Computed values

With r2SCAN, we obtain for orthorhombic lutetium monosilicide (Cmcm, #63) a wavelength at the reflectance minimum of 660 nm and a reflectance at the local minimum of the reflection spectrum of 38 %.

Calculations on rhombohedral SrNi₂P (R3̄m, #166) with r2SCAN yield a wavelength at the reflectance minimum of 520 nm and a reflectance at the local minimum of the reflection spectrum of 40 %.

With r2SCAN, we obtain for rhombohedral Sc₂Pd₄ZnSn (R3̄m, #166) a wavelength at the reflectance minimum of 520 nm and a reflectance at the local minimum of the reflection spectrum of 30 %.

With r2SCAN, we obtain for hexagonal Zr₆TiGa₂ (P6̄2m, #189) a wavelength at the reflectance minimum of 450 nm and a reflectance at the local minimum of the reflection spectrum of 49 %.

Calculations on triclinic Ag₂Al₁₃ (P1̄, #2) with r2SCAN yield a wavelength at the reflectance minimum of 600 nm and a reflectance at the local minimum of the reflection spectrum of 83 %.

Calculations on tetragonal Zr₃Ru₂Au (P4/mmm, #123) with r2SCAN yield a wavelength at the reflectance minimum of 400 nm and a reflectance at the local minimum of the reflection spectrum of 43 %.

Calculations on tetragonal Ru₂GaB₂ (I4/mmm, #139) with r2SCAN yield a wavelength at the reflectance minimum of 390 nm and a reflectance at the local minimum of the reflection spectrum of 42 %.

Calculations on tetragonal La₂Pd₄Ga₃Al (P4̄m2, #115) with r2SCAN yield a wavelength at the reflectance minimum of 400 nm and a reflectance at the local minimum of the reflection spectrum of 35 %.

With r2SCAN, we obtain for orthorhombic Mg₃Ag₂Ga₃ (Cmcm, #63) a wavelength at the reflectance minimum of 630 nm and a reflectance at the local minimum of the reflection spectrum of 66 %.

Calculations on cubic Sm₃Ni₆Ga₂ (Im3̄m, #229) with r2SCAN yield a wavelength at the reflectance minimum of 390 nm and a reflectance at the local minimum of the reflection spectrum of 47 %.

Calculations on tetragonal LaVSi (P4/nmm, #129) with r2SCAN yield a wavelength at the reflectance minimum of 500 nm and a reflectance at the local minimum of the reflection spectrum of 44 %.

With r2SCAN+rVV10, we obtain for tetragonal La₂SbO (P4/nmm, #129) a wavelength at the reflectance minimum of 720 nm and a reflectance at the local minimum of the reflection spectrum of 21 %.

Calculations on cubic Ag₃TiS₄ (P4̄3m, #215) with r2SCAN+rVV10 yield a wavelength at the reflectance minimum of 690 nm and a reflectance at the local minimum of the reflection spectrum of 12 %.

With r2SCAN, we obtain for hexagonal Y₅Ge₃O (P6₃/mcm, #193) a wavelength at the reflectance minimum of 660 nm and a reflectance at the local minimum of the reflection spectrum of 38 %.

With r2SCAN, we obtain for tetragonal La₂Ir₃AuSi₄ (P4̄m2, #115) a wavelength at the reflectance minimum of 450 nm and a reflectance at the local minimum of the reflection spectrum of 35 %.

With r2SCAN, we obtain for orthorhombic Sr₂AuIn₅ (Cmcm, #63) a wavelength at the reflectance minimum of 550 nm and a reflectance at the local minimum of the reflection spectrum of 59 %.

Calculations on Hf4Al2CN (P-3m1) with r2SCAN yield a wavelength at the reflectance minimum of 570 nm and a reflectance at the local minimum of the reflection spectrum of 44 %.

With r2SCAN, we obtain for tetragonal Ba₂SrPd₄Sn₃ (P4̄m2, #115) a wavelength at the reflectance minimum of 520 nm and a reflectance at the local minimum of the reflection spectrum of 33 %.

With r2SCAN, we obtain for hexagonal RhPtZn₄Si₂ (P6̄m2, #187) a wavelength at the reflectance minimum of 660 nm and a reflectance at the local minimum of the reflection spectrum of 44 %.

With r2SCAN, we obtain for tetragonal NbVNi₂ (P4/mmm, #123) a wavelength at the reflectance minimum of 410 nm and a reflectance at the local minimum of the reflection spectrum of 51 %.

With r2SCAN, we obtain for SrMo2Si2C (P4/mmm) a wavelength at the reflectance minimum of 410 nm and a reflectance at the local minimum of the reflection spectrum of 43 %.

With r2SCAN, we obtain for tetragonal Ni₂Rh₂AsP (P4mm, #99) a wavelength at the reflectance minimum of 470 nm and a reflectance at the local minimum of the reflection spectrum of 47 %.

With r2SCAN+rVV10, we obtain for rock salt neodymium monoselenide a wavelength at the reflectance minimum of 430 nm and a reflectance at the local minimum of the reflection spectrum of 6 %.

Calculations on rhombohedral CaAu₂Zn₂Ga₂ (R3̄m, #166) with r2SCAN yield a wavelength at the reflectance minimum of 410 nm and a reflectance at the local minimum of the reflection spectrum of 50 %.

With r2SCAN, we obtain for hexagonal Yb₃Si₅ (P6̄2m, #189) a wavelength at the reflectance minimum of 610 nm and a reflectance at the local minimum of the reflection spectrum of 47 %.

Calculations on Sr2Ag4GeSb3 (P-4m2) with r2SCAN+rVV10 yield a wavelength at the reflectance minimum of 530 nm and a reflectance at the local minimum of the reflection spectrum of 36 %.

Calculations on tetragonal Sr₂Au₄ZnSi₃ (P4̄m2, #115) with r2SCAN yield a wavelength at the reflectance minimum of 690 nm and a reflectance at the local minimum of the reflection spectrum of 53 %.

With r2SCAN, we obtain for HfTaRu2 (Fm-3m) a wavelength at the reflectance minimum of 700 nm and a reflectance at the local minimum of the reflection spectrum of 42 %.

With r2SCAN, we obtain for Sc4O5 (I4/m) a wavelength at the reflectance minimum of 410 nm and a reflectance at the local minimum of the reflection spectrum of 2 %.

With r2SCAN, we obtain for tetragonal Ag₅ZnGa (P4/mmm, #123) a wavelength at the reflectance minimum of 400 nm and a reflectance at the local minimum of the reflection spectrum of 43 %.

With r2SCAN, we obtain for tetragonal HfPd₅In₂ (I4/mmm, #139) a wavelength at the reflectance minimum of 690 nm and a reflectance at the local minimum of the reflection spectrum of 49 %.

Calculations on monoclinic MgZr₂Se₄ (P2/m, #10) with r2SCAN yield a wavelength at the reflectance minimum of 730 nm and a reflectance at the local minimum of the reflection spectrum of 12 %.